Simulation summary

r2SCAN gives P substituting for O in CuBiO2 in Immm (1 in 16) a net spin moment of the cell of 1 μB and a largest spin moment on one atom of 0.220 μB. r2SCAN predicts that a neutral vacant Ti site (VTi) in NaTi2Cl6 in P-31m (cell size N_atoms = 27) has a net spin moment of the cell of 5 μB and a largest spin moment on one atom of 1.076 μB. vdW-DF3-opt1 predicts that the neutral Hf self-interstitial (Hf_i) in Hf2TaS5Te in P3m1 (vs. pure elements, 36 atoms/cell) (remark: doubtful: it includes the strain energy of another functional's geometry) has a defect formation energy of -1.6 eV. HISS predicts that a slab cut parallel to the (10-11) plane of RuRh (t_film ≈ 9 Å, surface ∥ parent {20-21}_hex) has a work function of 4.6 eV. r2SCAN+D3(BJ) predicts that ZrCl in P-3m1 has a density of states within about 0.2 eV of the Fermi level of 0.541 states/eV per atom and a mean Fermi velocity of 2.471 10⁵ m/s. LDA predicts that a substitutional Ag impurity at the Mg site (AgMg) (site 3 of 4) in Mg4Zn3O7 in R3m (doped with 25% silver) (remark: doubtful: the moment doesn't fit the electron count, so bands are partly filled on this k-mesh) has a net spin moment of the cell of 0.592 μB and a largest spin moment on one atom of 0.205 μB. PBEsol predicts that MgZn3Cd2S4Se2 in P1 has a mean electron mass of 0.15 electron masses. SCAN+rVV10 gives a substitutional Ni impurity at the Mg site (NiMg) in CaTi2O4-type MgAl2O4 (on 1 of 6 sublattice sites) a net spin moment of the cell of 2 μB and a largest spin moment on one atom of 1.668 μB. PBEsol predicts that AgRh3Ni5 in Fmm2 has a net moment of 0.6 μB per atom. r2SCAN predicts that BaGaGe in P-6m2 (remark: doubtful: the k-mesh, or the interpolation on it, may be too coarse) has a mean distance from Ga to its 3 nearest neighbours of 2.500 Å and a mean distance from Ge to its 3 nearest neighbours of 2.500 Å. HSE06 predicts that FePd8Cu2 in C2/m has a density of states within about 0.4 eV of the Fermi level of 0.393 states/eV per atom, a spin polarisation near the Fermi level of -48.24 % and a largest spin moment on one atom of 3.885 μB. optPBE-vdW gives a substitutional P impurity at the B site (PB) in Pt3B in P6_322 (on 1 of 6 sublattice sites) a density of states within about 0.4 eV of the Fermi level of 0.486 states/eV per atom.